Computed values

water-induced splitting of the Si(OH)3-OB(OH)2 cluster (borosilicate glass model) at its Si-O linkage in aqueous medium, 3 further explicit waters, in pure water, associative path; ωB97M-V/SMD//B3LYP-D4 (remark: this method missed its lab check); ΔG‡ component at 25 °C from the electronic energy in vacuum 20.5 kJ mol⁻¹; continuum solvation contribution to the Gibbs energy of activation at 25 °C -5.3 kJ mol⁻¹; zero-point vibrational energy (ZPVE) contribution to the Gibbs energy of activation at 25 °C 9.6 kJ mol⁻¹; thermal enthalpy term ΔH‡_therm of the Gibbs energy of activation at 25 °C -8.0 kJ mol⁻¹; entropic component of the activation free energy (−TΔS, 25 °C) 61.1 kJ mol⁻¹
gaseous BF2(NH2)⁺, doublet, cation of: aminodifluoroborane; ωB97X-D3(BJ); boron–fluorine distance (centre to ligand) 1.287 Å; B–N distance 1.554 Å; fluorine–boron–fluorine angle 129 degrees; ∠F–B–N 115 degrees